Computed values

* amorphous InGaZnO<sub>4</sub> with a low mass density of 4.75 g cm⁻³, O atom (neighbours Ga at 1.92 Å (which has 4 O), In at 2.19 Å (5 O), In at 2.23 Å (5 O), Zn at 2.23 Å (4 O); 3.85 Å from the defect) at an O vacancy (charge 0; the missing O was bonded to 2 Ga and 1 Zn; nearest metals Ga at 2.1 Å, Ga at 2.4 Å, Zn at 2.6 Å, In at 3.6 Å and In at 3.6 Å): LAK ΔSCF on r2SCAN geometries (remark: not checked against measurements; a learned potential made the glass) core-level O 1s binding-energy shift (relative to its element's mean in the defect-free film) -0.20 eV
* the gas-phase reaction ZnMe2 + NH3 → ZnMe(NH2) + CH4: ωB97M(2)//PBE0-D3(BJ) (remark: not checked against measurements; the barrier from the reactants' complex may be much higher) activation enthalpy at 298 K (one step, from separated reactants) 117.1 kJ/mol
* monoclinic hafnium oxide (P2<sub>1</sub>/c, #14), tantalum interstitial (Ta<sub>i</sub>), charge +1: r2SCAN (remark: such values missed their lab check) initial-state O 1s binding-energy shift from the perfect crystal (one atom 2.4 Å from the defect's centre) 0.69 eV, initial-state O 1s binding-energy shift from the perfect crystal (one atom 3.2 Å from the defect's centre) 0.10 eV
* a-SiO<sub>2</sub> with a surface OH coverage of 4.1 per nm², reaction OH* + Si(nBu)(OH)3 → C4H11O3Si* + H2O (Si(nBu)(OH)3 = butyltrihydroxysilane), 1.45 nm² cell: optB88-vdW//r2SCAN+rVV10 (remark: r2SCAN+rVV10 missed its lab check on barriers; one patch of a glass that a learned potential made; the reference surface relaxed to a lower form; the slab has a lower form) transition-state energy (relative to the separated reactants) -0.08 eV
* amorphous In-Zn mixed oxide with a molar In-to-Zn ratio of 1:1, 13 O atoms (those within 4 Å of the defect) at an O vacancy (charge 0; the missing O was bonded to 1 In and 3 Zn; nearest metals In at 1.5 Å, Zn at 1.7 Å, Zn at 2.4 Å, Zn at 2.4 Å and In at 3.4 Å): r2SCAN (remark: not checked against measurements; a learned potential made the glass) mean initial-state O 1s binding-energy shift (relative to the same atoms without the defect) 0.07 eV
* bare (0001) face of ruthenium, reaction MoO2Cl2 → MoOCl2* + O* at a full inhibitor layer of acetic acid (bound by AcOH → C2H3O2* + ½ H2; 7.6 per nm²), less one molecule per cell,, 1.57 nm² cell, gas at 10 Pa: transition-state theory on rev-vdW-DF2//r2SCAN+rVV10 (remark: not checked against measurements; an unconfirmed saddle; the adsorbed precursor is ionized, so this holds only at about one per cell; the product can fall back, so it assumes a further step that takes 1 s; with estimated vibrations) log10 of the net rate per site in s⁻¹, ignoring competing reactions (250 °C) -14.4, log10 of the net rate per site in s⁻¹, ignoring competing reactions (400 °C) -14.2, log10 of the net rate per site in s⁻¹, ignoring competing reactions (550 °C) -14.0
* amorphous Si<sub>3</sub>N<sub>4</sub> with 4.3 NH<sub>2</sub> and 4.3 NH per 100 Å² of surface, HfI4 adsorbed on a full inhibitor layer of butanal (bound by butanal → C4H8O*; 0.9 per nm²), 1.16 nm² cell: transition-state theory on optB88-vdW//r2SCAN+rVV10 (remark: not checked against measurements; one patch of a glass that a learned potential made; the slab has a lower form; with estimated vibrations) Arrhenius activation energy of molecular desorption (250 °C) 1.74 eV, log10 of the rate constant of molecular desorption in s⁻¹ (150 °C) -1.4, log10 of the rate constant of molecular desorption in s⁻¹ (250 °C) 2.6, log10 of the rate constant of molecular desorption in s⁻¹ (350 °C) 5.3
* the gas-phase reaction Zr(NMe2)3(OiPr) → Zr(NMe2)3(OH) + propene: CCSD(T)//PBE0-D3(BJ) (remark: not checked against measurements) reaction enthalpy at 298 K 69.5 kJ/mol